crystal & space group & case & functional & remark & result \\
\hline
orthorhombic CsLi2Cl3 & #60 & electrons as charge carriers & HSE06 + spin-orbit coupling & - & maximum power factor per unit relaxation time (PF/τ) for Seebeck magnitudes ≥ 100 μV/K at 600 K 7.3 ×10¹⁰ W/(m K² s); maximum power factor per unit relaxation time (PF/τ) for Seebeck magnitudes ≥ 100 μV/K at 900 K 14 ×10¹⁰ W/(m K² s) \\
orthorhombic SrCaMgAsP & #36 & electrons as charge carriers & HSE06 + spin-orbit coupling & - & maximum power factor per unit relaxation time (PF/τ) for Seebeck magnitudes ≥ 100 μV/K at 300 K 3.8 ×10¹⁰ W/(m K² s) \\
rhombohedral Bi3ScS6 & #148 & holes & HSE06 + spin-orbit coupling & - & maximum PF/τ at 600 K 29 ×10¹⁰ W/(m K² s); maximum PF/τ at 900 K 33 ×10¹⁰ W/(m K² s) \\
orthorhombic Ba2TiS4 & #62 & electrons as charge carriers & r²SCAN + spin-orbit coupling & - & maximum PF/τ at 300 K 4.8 ×10¹⁰ W/(m K² s); maximum PF/τ at 900 K 14 ×10¹⁰ W/(m K² s) \\
monoclinic GeSi2S6 & #15 & holes & HSE06 + spin-orbit coupling & - & maximum power factor per unit relaxation time (PF/τ) for Seebeck magnitudes ≥ 100 μV/K at 300 K 5.9 ×10¹⁰ W/(m K² s) \\
tetragonal Sr4SbAsO & #107 & electrons as charge carriers & r²SCAN + spin-orbit coupling & - & maximum PF/τ at 900 K 16 ×10¹⁰ W/(m K² s) \\
trigonal WMoSeS3 & #156 & electrons as charge carriers & HSE06 + spin-orbit coupling & - & maximum PF/τ at 300 K 10 ×10¹⁰ W/(m K² s); maximum PF/τ at 600 K 24 ×10¹⁰ W/(m K² s); maximum PF/τ at 900 K 37 ×10¹⁰ W/(m K² s) \\
β-Zr2N2S & - & holes & r²SCAN + spin-orbit coupling & The undoped crystal's own electrons and holes change the coefficient by 10 μV/K or more up to 10¹⁸ per cm³ at 900 K, and the second set's often at heavier doping and lower temperature too. Those values hang on the gap, and on giving electrons and holes the same relaxation time. r2SCAN usually makes a gap too narrow. HSE06 gives these bands a gap of 1.43 eV & maximum PF/τ at 600 K 7.5 ×10¹⁰ W/(m K² s); maximum PF/τ at 900 K 13 ×10¹⁰ W/(m K² s) \\
PrZn3P3 & P63/mmc & electrons & HSE06 & - & maximum power factor per unit relaxation time (PF/τ) for Seebeck magnitudes ≥ 100 μV/K at 300 K 13 ×10¹⁰ W/(m K² s) \\
Ba2NbN3 & C2/c & holes & r²SCAN + spin-orbit coupling & - & maximum PF/τ at 300 K 8.3 ×10¹⁰ W/(m K² s); maximum PF/τ at 600 K 13 ×10¹⁰ W/(m K² s) \\
tetragonal La2Pd2O5 & #84 & holes & HSE06 + spin-orbit coupling & The holes are so heavy that they may hop rather than move in bands, which the calculation assumes & maximum PF/τ at 300 K 6.8 ×10¹⁰ W/(m K² s); maximum PF/τ at 600 K 8.0 ×10¹⁰ W/(m K² s); maximum PF/τ at 900 K 8.8 ×10¹⁰ W/(m K² s) \\
trigonal Ge2As2Se5 & #164 & electrons as charge carriers & r²SCAN + spin-orbit coupling & The undoped crystal's own electrons and holes change the coefficient by 10 μV/K or more up to 10¹⁸ per cm³ at 600 K and up to 10¹⁹ at 900 K, and the second set's often at heavier doping and lower temperature too. Those values hang on the gap, and on giving electrons and holes the same relaxation time. r2SCAN usually makes a gap too narrow. HSE06 gives these bands a gap of 0.70 eV & maximum PF/τ at 300 K 20 ×10¹⁰ W/(m K² s); maximum PF/τ at 600 K 62 ×10¹⁰ W/(m K² s); maximum PF/τ at 900 K 110 ×10¹⁰ W/(m K² s) \\
monoclinic Sr5Ga6O14 & #14 & holes & HSE06 + spin-orbit coupling & The holes are so heavy that they may hop rather than move in bands, which the calculation assumes & maximum PF/τ at 300 K 4.5 ×10¹⁰ W/(m K² s); maximum PF/τ at 900 K 4.3 ×10¹⁰ W/(m K² s) \\
monoclinic Mg2V2O7 (magnesium pyrovanadate) & #15 & holes & HSE06 + spin-orbit coupling & The holes are so heavy that they may hop rather than move in bands, which the calculation assumes & maximum PF/τ at 600 K 12 ×10¹⁰ W/(m K² s); maximum PF/τ at 900 K 13 ×10¹⁰ W/(m K² s) \\
trigonal WMo2Te2Se4 & #156 & holes & HSE06 + spin-orbit coupling & - & maximum PF/τ at 300 K 10 ×10¹⁰ W/(m K² s); maximum PF/τ at 600 K 16 ×10¹⁰ W/(m K² s); maximum PF/τ at 900 K 20 ×10¹⁰ W/(m K² s) \\
trigonal Ba3SrSi2O8 & #164 & electrons as charge carriers & HSE06 + spin-orbit coupling & - & maximum power factor per unit relaxation time (PF/τ) for Seebeck magnitudes ≥ 100 μV/K at 300 K 8.5 ×10¹⁰ W/(m K² s) \\